[rev-vdW-DF2] Ta(N(CH3)2)4(NH3) adsorbed on N-terminated ε-TaN(10-11) (remark: some starts fell apart, so it may be short-lived): smallest bond length between Ta of the adsorbate and N of the surface = 2.11 Å, shortest bond between an Ta atom of the adsorbate and an Ta atom of the surface = 3.04 Å, smallest bond length between N of the adsorbate and Ta of the surface = 2.27 Å, smallest bond length between C of the adsorbate and Ta of the surface = 2.79 Å, smallest bond length between H of the adsorbate and Ta of the surface = 2.17 Å, longest intra-adsorbate Ta-N bond length = 2.36 Å